LDA predicts that a (110)-oriented surface of Ba5AgZn4 (P4/mmm) (d_slab = 8.5 Å) (remark: doubtful: it includes the strain energy of another functional's geometry) has an E_surf of 0.74 J m-2.
PBEsol gives a (110)-oriented surface of Nb5Mn4Ru (P4/mmm) (d_slab = 4.3 Å) a mean nearest-neighbour distance of 2.439 angstrom, a film thickness (nucleus to nucleus) of 2.275 angstrom and a closest atom–atom distance of 2.412 angstrom.
r2SCAN gives Ge substituting for P (site 4 of 4) in Al6P4AsSb (Pm) (1 in 16) a calculated largest spacing between adjacent energy levels near the Fermi level of 0.890 eV and a calculated energy gap between occupied and unoccupied states of 0.000 eV.
HSE03 predicts that a Zr atom occupying a Pd lattice site in L12 FePd3 (substitution level 1/24) has a density of states N(E) averaged over approximately E_F ± 0.4 eV of 0.434 states/eV per atom, a degree of spin polarisation around E_F of -28.64 %, a net μ_spin per cell of 33.3 μB and a highest spin moment of any atom of 3.854 μB.
PBEsol gives SrCaSe2S2 (Pnc2) a volume per atom of 23.4 Å3/atom.
HSE06 predicts that a film with its surfaces parallel to the (100) planes of Ti2PtNi2 (thickness t ≈ 10 Å (ordered-cell indices), Co substitution at the outermost Ni sites) has a work function of 3.97 eV.
r²SCAN+SOC predicts that a (001)-oriented surface of Sr2IrN2 (I4/mmm) (d_slab = 6.2 Å) has an E_surf of 0.78 J m-2.
PBEsol predicts that a (110)-oriented surface of Fe5Ir (P4/mmm) (d_slab = 7.9 Å) has a density of states N(E) averaged over approximately E_F ± 0.2 eV of 1.283 states/eV per atom, a degree of spin polarisation around E_F of -2.14 % and a highest spin moment of any atom of 2.714 μB.
optB86b-vdW predicts that a Ru atom occupying an Ir lattice site in IrP2 (P21/c) (substitution level 1/12) (remark: doubtful: it includes the strain energy of another functional's geometry) has a substitutional energy of 0.87 eV.
r²SCAN+rVV10 predicts that a (010)-oriented surface of NbCo (Pnma) (d_slab = 4.0 Å) has a density of states N(E) averaged over approximately E_F ± 0.2 eV of 0.966 states/eV per atom.
r2SCAN predicts that a (10-11)-oriented surface of Ni3Ti-type ZrPd3 (d_slab = 9.7 Å) has an E_surf of 2.21 J m-2.
DD-r²SCANH predicts that BaSrAl4O8 (P-31m) has a calculated largest spacing between adjacent energy levels near the Fermi level of 8.162 eV and a calculated energy gap between occupied and unoccupied states of 8.162 eV.
HSE06 predicts that a Sb atom occupying a Mo lattice site (site 1 of 3) in WMo3SSe7 (Pm) (substitution level 1/12) (remark: doubtful: it includes the strain energy of another functional's geometry) has a substitutional energy of 5.04 eV.
r2SCAN predicts that a (010)-oriented surface of YAlN2 (Pna21) (d_slab = 10.5 Å) has an E_surf of 1.56 J m-2.
PBEsol gives a (110)-oriented surface of Ag3Al5 (P4/mmm) (d_slab = 10.1 Å) a density of states N(E) averaged over approximately E_F ± 0.2 eV of 0.367 states/eV per atom.
r2SCAN gives a Cd atom occupying a Zn lattice site (site 5 of 7) in MgHfZn11 (P-1) (substitution level 1/22) a substitutional energy of 0.42 eV.
HSE06 predicts that a film with its surfaces parallel to the (010) planes of Ca2VO4 (thickness t ≈ 14 Å (ordered-cell indices), Pb substitution at the outermost Ca sites) has a highest spin moment of any atom of 0.854 μB.
HSE06 predicts that the (100) surface of Zn3Se2Te (I-4m2) (6.1 Å film) has a valence band maximum below the vacuum level of 5.87 eV.
MS1 predicts that La2Y4Sn3O2 (I4/mmm) (remark: doubtful: it includes the strain energy of another functional's geometry) has a formation energy of -1.66 eV/atom.
r2SCAN predicts that a (11-20)-oriented surface of MgBe2Zn2S5 (R3m) (d_slab = 5.5 Å) has a calculated direct gap E_g,dir of 3.068 eV.
r2SCAN gives a neutral Mg vacancy (site 1 of 4) in Mg2CdZnO4 (Pm) (32 atoms per supercell, pure elements as reference) a defect formation energy of 8.60 eV.
rev-vdW-DF2 gives the (001) surface of Hf6CuZn5 (Immm) (6.9 Å film) a density of states N(E) averaged over approximately E_F ± 0.2 eV of 1.048 states/eV per atom.
PBEsol gives NdSc3O8 (Cm) an average nearest-neighbor distance around Sc (CN = 7) of 2.194 angstrom and an average nearest-neighbor distance around Nd (CN = 7) of 2.334 angstrom.
vdW-DF2 predicts that Zn5S2SeTe2 (I-4m2) has a calculated largest spacing between adjacent energy levels near the Fermi level of 0.782 eV and a calculated energy gap between occupied and unoccupied states of 0.782 eV.